DFT results

compound  symmetry  case  method  γ_surf [J m-2]
Zn3TeSe2  Cc  (010) slab  r²SCAN  0.34